crystal & space group & theory & remark & result \\
\hline
strontium copper gold silicide SrCuAuSi₂ & I4̄m2 & r2SCAN & - & energy of formation -0.45 eV/atom \\
La5Sc4Au4 & I4/m & r2SCAN & - & sizes of spin moments (with spin-orbit coupling, Sc) 0.24 μB \\
cubic SnRb₂Br₆ & - & r2SCAN+rVV10 & - & electrons per atom (filled shells, Rb 4p) 6.0; band centre from the valence band top (filled shells, Rb 4p) -9.32 eV; electrons per atom (filled shells, Sn 5s) 1.2; band centre from the valence band top (filled shells, Sn 5s) -7.43 eV; electrons per atom (filled shells, Sn 5p) 1.9; electrons per atom (filled shells, Br 4p) 5.4 \\
magnesium chromium oxide Mg₃Cr₃O₈ & R3̄m & r2SCAN+U & - & site moments (Cr) 2.25 μB \\
francium lithium thallium bromide Fr₂LiTlBr₆ & Fm3̄m & r2SCAN+rVV10 & - & electrons per atom (filled shells, Tl 6s) 1.1; band centre from the valence band top (filled shells, Tl 6s) -5.69 eV; electrons per atom (filled shells, Tl 6p) 1.4; electrons per atom (filled shells, Br 4p) 5.5; band centre from the valence band top (filled shells, Br 4p) -1.08 eV \\
CrPt₃Cu₂ intermetallic & Cmmm & r2SCAN & - & resistivity times mean free path along worst axis 28.7 ×10⁻¹⁶ Ω m² \\
HfBi2 & Pnnm & r2SCAN+rVV10 & - & states at the Fermi level per eV per atom of its element (Hf 5d) 0.31; states at the Fermi level per eV per atom of its element (Bi 6s) 0.011; states at the Fermi level per eV per atom of its element (Bi 6p) 0.15 \\
LaPdAl₁₁ intermetallic & C2/m & r2SCAN & - & volume 17.4 Å³/atom \\
holmium sulfide Ho₂S₃ & P2₁/m & r2SCAN & - & volume 23.4 Å³/atom \\
Y2Pd3Al5 & Ibam & r2SCAN & - & mean Bader basin volume (Y) 16.2 Å³; mean Bader basin volume (Pd) 29.6 Å³; mean Bader basin volume (Al) 12.6 Å³ \\
vanadium gallium germanide V₅GaGe₂ & I4/mcm & r2SCAN & metallic, and in good metals electrons carry most of the heat & bulk over shear modulus 1.37; longitudinal sound speed 6.28 km/s; transverse sound speed 3.82 km/s; mean sound speed 4.22 km/s; Debye temperature 522 K; minimum lattice thermal conductivity 1.3 W/(m K) \\
AgRb₅PoO₂ & P4/mmm & r2SCAN shifted to the HSE06 gap + SOC & - & calculated onset above band gap 0.19 eV; onset of direct absorption at 10 per μm 2.91 eV; direct absorption at 589 nm 0.00 per μm; efficiency of an ideal solar cell 0.5 μm thick by direct absorption 13.9 % \\